{"compound": "Fm-3m HfO2(110) on Pnna GeAsSe(001)", "method": "r2SCAN+rVV10", "separation work [J m⁻²]": 0.43, "closest atomic contact across the interface [angstrom]": 3.00, "interface dipole barrier [eV]": 0.19}
{"compound": "Ga₂AsSb(001) covered by Zr₂Ga", "method": "r²SCAN", "specific interfacial energy [J m⁻²]": 0.04}
{"compound": "Ti(10-10) on CaZn₂As₂(10-11)", "method": "r2SCAN+rVV10", "remark": "this method failed a lab check: work of separation", "separation work [J m⁻²]": 2.16}
{"compound": "AlInP₂(112) [zincblende (110)]/Ge(110) heterointerface, fit 2", "method": "r2SCAN+rVV10", "remark": "not checked against measurements", "valence-band offset (AlInP₂ minus Ge) [eV]": -1.12, "conduction-band offset (AlInP₂ minus Ge) [eV]": 0.32}
{"compound": "ZrC on Ga2AsP(001)", "method": "r2SCAN with HSE06 band edges", "remark": "this method failed a lab check: a barrier's change between two contacts on one III–V crystal; this method failed a lab check: a barrier's change between two nitrides or other such compounds on Si or Ge", "Schottky barrier Φn [eV]": 0.87, "Schottky barrier Φp [eV]": 0.94}
{"compound": "Bi₂Se₃(0001) on Ge(111)", "method": "r2SCAN+rVV10", "closest atomic contact across the interface [angstrom]": 2.54}
{"compound": "I4/mmm Ba4Sb2O(001) on F-43m GaP(110)", "method": "r2SCAN+rVV10 with HSE06 band edges", "valence-band offset (Ba₄Sb₂O minus GaP) [eV]": 0.88, "conduction-band offset (Ba₄Sb₂O minus GaP) [eV]": -0.38}
{"compound": "Pd(001)/MgO(001) interface", "method": "r2SCAN+rVV10", "remark": "this method failed a lab check: a work of adhesion's change between two substrates", "ideal work of separation (W_sep) [J m⁻²]": 1.07, "adhesion energy Wad (capped at twice the metal's surface energy) [J m⁻²]": 1.07, "contact angle (CA) [degrees]": 119, "experiment": "Pd on MgO: work of adhesion 1.11 J/m² ((100) face, solid metal particles, ultrahigh vacuum, HRTEM particle shape)"}
{"compound": "MoP(10-11) on NbFeSb(110)", "method": "r2SCAN+rVV10", "closest atomic contact across the interface [angstrom]": 2.27, "interface dipole barrier [eV]": 0.34}
{"compound": "ZrN(100) on PtSe₂(0001)", "method": "r2SCAN+rVV10", "separation work [J m⁻²]": 1.39, "closest atomic contact across the interface [angstrom]": 2.77, "contact potential difference Φ(ZrN) − Φ(PtSe₂) [eV]": -2.75}
{"compound": "TaSi₂(0001) on MgPSe₃(0001)", "method": "r2SCAN+rVV10", "closest atomic contact across the interface [angstrom]": 2.43, "interface dipole barrier [eV]": -0.18}
{"compound": "Na(110)/C54-type TiSi₂(111) interface", "method": "r2SCAN+rVV10", "ideal work of separation (W_sep) [J m⁻²]": 1.19, "adhesion energy Wad (capped at twice the metal's surface energy) [J m⁻²]": 0.53, "contact angle (CA) [degrees]": 0, "interfacial separation [angstrom]": 1.89}